Calculated properties

When a (11$\bar{2}$0)-oriented surface of trigonal InGaPSb (P3m1, No. 156) (6.3-Å-thick slab) is calculated with GGA-PBEsol, the calculated band gap is 0.2 eV. When a neutral vacant silicon site ($\mathrm{Va_{Si}}$) (site 5 of 5) in tetragonal SnGeSi$_{14}$ (P$\bar{4}$2m, No. 111) (calculated in a cell of 32 atoms) is calculated with GGA-PBEsol, the mean outward shift of the defect site's first shell of neighbours is -0.181 Å and the largest shift of a host atom is 0.196 Å. When a 2D form of rhombohedral GeSb$_{2}$S$_{2}$Te$_{2}$ (R3m, No. 160) (1L nanosheet) is calculated with HSE03, the calculated band gap is 1.1 eV. We ran vdW-DF-cx on a (11$\bar{2}$0)-oriented surface of rhombohedral LiCrSSe (R3m, No. 160) (7.2-Å-thick slab) and found that its largest spin moment on one atom is 3.038 μB. We ran GGA-PBEsol on a (100)-oriented surface of orthorhombic TiNbS$_{4}$ (Cmmm, No. 65) (12.5-Å-thick slab) and found that its mean distance to the nearest neighbour is 2.356 Å, its distance between the film's outermost nuclei is 11.68 Å and its shortest distance between two atoms is 2.281 Å. When a 2D form of rhombohedral In$_{2}$SeS (R3m, No. 160) (3 layers thick) is calculated with LDA, the calculated band gap is 0.8 eV. We ran GGA-PBEsol on a neutral vacant zinc site ($\mathrm{Va_{Zn}}$) (site 1 of 2) in trigonal CdMgZn$_{2}$S$_{4}$ (P3m1, No. 156) (calculated in a cell of 32 atoms) (remark: doubtful: the moment doesn't fit the electron count, so bands are partly filled on this k-mesh) and found that its net spin moment of the cell is 1.559 μB and its largest spin moment on one atom is 0.218 μB. When monoclinic Pb$_{6}$S$_{3}$SeTe$_{2}$ (P2/m, No. 10) is calculated with GGA-PBE, the volume is 30 Å³/atom. We ran GGA-PBEsol on orthorhombic InAlAsSb (Pmm2, No. 25) and found that its shear modulus (Hill average) is 27.34 GPa and its Young's modulus (Hill average) is 70.31 GPa. We ran GGA-PBE on hexagonal HfZr (P$\bar{6}$m2, No. 187) (remark: doubtful: it includes the strain energy of another functional's geometry) and found that its energy of formation is 0.0 eV/atom. We ran GGA-PBE on the (100) surface of RhCuAl4 (I422) (12.0 Å film) and found that its work function is 4.0 eV. When the (111) surface of L12 Ni3Fe (Pm-3m) (4.0 Å film) is calculated with GGA-PBE, the net moment is 1.2 μB/atom. When Al₄GaInP₆ (C222) is calculated with GGA-PBEsol, the density is 3.132 g/cm³, the mean distance to the nearest neighbour is 2.378 Å, the lattice constant a is 5.538 Å, the lattice constant b is 16.54 Å, the lattice constant c is 5.538 Å and the mean distance from Ga to its 4 nearest neighbours is 2.359 Å. When a (010)-oriented surface of baddeleyite (zirconia) (10.4-Å-thick slab) is calculated with LDA, the mean distance to the nearest neighbour is 2.021 Å, the distance between the film's outermost nuclei is 9.385 Å and the shortest distance between two atoms is 1.907 Å. We ran WC on a neutral phosphorus-on-gallium antisite defect ($\mathrm{P_{Ga}}$) (site 3 of 6) in trigonal Ga$_{3}$PAs$_{2}$ (P3m1, No. 156) (calculated in a cell of 36 atoms) and found that its net spin moment of the cell is 0.000 μB and its largest spin moment on one atom is 0.000 μB. We ran PET-OMAD-S (machine-learned potential) on SnSi2Ge3 (I-4m2) (remark: without LO-TO splitting) and found that its top optical phonon is 375 cm-1.